compound, system, method, remark, mean energy of the lowest majority-spin Tc d level in the conduction band (above the valence band edge) [eV], bottom of the lowest majority-spin Tc d level in the conduction band (above the valence band edge) [eV], top of the lowest majority-spin Tc d level in the conduction band (above the valence band edge) [eV], filling of the lowest majority-spin Tc d level in the conduction band [%], share on Tc of the lowest majority-spin Tc d level in the conduction band [%]
2H-stacked WS2 (P63/mmc) in which technetium substitutes for 4.17% of the tungsten atoms (impurity density 7.7×10²⁰ cm⁻³), "bulk layered crystal, periodic array of neutral dopants, at the undoped r2SCAN+rVV10 lattice, site symmetry mm2, no spin-orbit coupling", LAK on r2SCAN+rVV10 geometries, "not checked against measurements; another form is close in energy, and other methods may prefer it", 1.35, 1.21, 1.48, 0.0, 30